## amorphous GaZnO_x (Ga/Zn = 1/1), O atom (neighbours Ga at 1.90 Å (which has 4 O), Zn at 1.99 Å (4 O), Zn at 2.15 Å (5 O), Zn at 2.21 Å (4 O); 2.55 Å from the defect) at an O vacancy (charge 0; the missing O was bonded to 2 Ga and 1 Zn; nearest metals Zn at 1.5 Å, Ga at 1.6 Å, Ga at 2.5 Å, Zn at 3.0 Å and Ga at 3.3 Å), 1 eV broadening applied, energy calibrant: measured ZnO peak
r2SCAN with a full core hole results
remark: such values missed their lab check; a learned potential made the glass
O K-edge XANES onset energy at σ = 0.25 Mb: 531.87 eV
absorption-weighted mean photon energy ⟨E⟩ at the O K edge from 528 to 548 eV: 538.35 eV
photon energy of the 1st of 4 absorption maxima at the oxygen K edge: 533.1 eV
energy position of oxygen K-edge XANES peak 2 of 4: 535.2 eV
photon energy at the 3rd of 4 O K-edge absorption maxima: 539.5 eV
photon energy of the 4th of 4 absorption maxima at the oxygen K edge: 544.3 eV

## a-Ga₂O₃, O atom (neighbours Ga at 1.76 Å (which has 4 O), Ga at 1.83 Å (5 O)), quenched sample no. 5, free of defects, convolved with a 1 eV broadening function, energies calibrated on the observed peak of ZnO
LAK with a full core hole on r2SCAN geometries results
remark: such values missed their lab check; a learned potential made the glass
O K-edge XANES onset energy at σ = 0.25 Mb: 531.01 eV
absorption-weighted mean photon energy ⟨E⟩ at the O K edge from 528 to 548 eV: 538.27 eV
photon energy of the 1st of 5 absorption maxima at the oxygen K edge: 534.7 eV
energy position of oxygen K-edge XANES peak 2 of 5: 538.3 eV
photon energy at the 3rd of 5 O K-edge absorption maxima: 540.1 eV
photon energy of the 4th of 5 absorption maxima at the oxygen K edge: 542.4 eV